Ag2CuSbS4 in I-42m, No. 121 by HSE06 with spin-orbit coupling => Eg,dir − Eg (HSE06+SOC) 0.00 eV, HSE06 band gap reduction due to spin-orbit coupling 0.01 eV
Ca5Al2Sb6 in Pbam, No. 55 by HSE06 with spin-orbit coupling => Eg,dir − Eg (HSE06+SOC) 0.00 eV, HSE06 band gap reduction due to spin-orbit coupling 0.08 eV
tetragonal TlInSe2 in I4/mcm by HSE06 with spin-orbit coupling => Eg,dir − Eg (HSE06+SOC) 0.00 eV, HSE06 band gap reduction due to spin-orbit coupling 0.21 eV
Bi2O2(SO4) in C2/c, No. 15 by HSE06 with spin-orbit coupling => Eg,dir − Eg (HSE06+SOC) 0.54 eV, HSE06 band gap reduction due to spin-orbit coupling 0.66 eV
BaSi2-type barium digermanide by HSE06 with spin-orbit coupling => Eg,dir − Eg (HSE06+SOC) 0.11 eV, HSE06 band gap reduction due to spin-orbit coupling 0.00 eV
GaSb (gallium(III) antimonide) by HSE06 with spin-orbit coupling => Eg,dir − Eg (HSE06+SOC) 0.00 eV, HSE06 band gap reduction due to spin-orbit coupling 0.24 eV
Ag2BeSnTe4 in I-42m, No. 121 by HSE06 with spin-orbit coupling => Eg,dir − Eg (HSE06+SOC) 0.00 eV, HSE06 band gap reduction due to spin-orbit coupling 0.22 eV